Simulation summary

Ti2CoAl3 in P4mm, (110) surface, 6.1 Å film by r2SCAN -> density of states N(E) averaged over approximately EF ± 0.2 eV 0.961 states/eV per atom
monoclinic TiNbCu2 in P2/m, no. 10 by r2SCAN -> density of states N(E) averaged over approximately EF ± 0.2 eV 0.772 states/eV per atom
MnNi2, (110)-oriented film, thickness ≈ 8 Å, Fe substituted for the outermost Ni by PBE -> density of states N(E) averaged over approximately EF ± 0.2 eV 1.109 states/eV per atom, DOS spin polarization near EF -47.61 %, highest spin moment of any atom 3.761 μ_B
AuZr2 in I4/mmm by LDA -> density of states N(E) averaged over approximately EF ± 0.2 eV 0.539 states/eV per atom, mean Fermi velocity ⟨vF⟩ 4.365 10⁵ m/s
NiMg in Pm-3m, (110) surface, 10.6 Å film by LDA -> density of states N(E) averaged over approximately EF ± 0.2 eV 0.507 states/eV per atom
TiNbO4, (100) film, about 10 Å thick ({110} on the underlying tetragonal axes) by LDA (remark: doubtful: a missing or small moment may come from starting with too little spin, or none) -> density of states N(E) averaged over approximately EF ± 0.2 eV 0.456 states/eV per atom
TaMo, (010)-oriented film, film thickness ~9 Å, {110}-oriented with respect to the parent cubic axes by r2SCAN -> density of states N(E) averaged over approximately EF ± 0.2 eV 0.768 states/eV per atom
SrHfTe6 in Amm2 by LDA -> density of states N(E) averaged over approximately EF ± 0.2 eV 0.368 states/eV per atom
cubic MnCoSn2(110) surface in Fm-3m, no. 225, t_film = 6.7 Å by PBEsol (remark: not the ground state) -> density of states N(E) averaged over approximately EF ± 0.2 eV 0.709 states/eV per atom, DOS spin polarization near EF -22.09 %, highest spin moment of any atom 3.519 μ_B
tetragonal SrAuSi3(100) surface in I4mm, no. 107, t_film = 8.8 Å by PBEsol (remark: doubtful) -> density of states N(E) averaged over approximately EF ± 0.2 eV 0.286 states/eV per atom
LiBi2 in Cmcm, (010) surface, 15.3 Å film by rVV10 -> density of states N(E) averaged over approximately EF ± 0.2 eV 0.441 states/eV per atom
monoclinic NiCu5 in C2/m, no. 12 by PBE -> density of states N(E) averaged over approximately EF ± 0.2 eV 0.421 states/eV per atom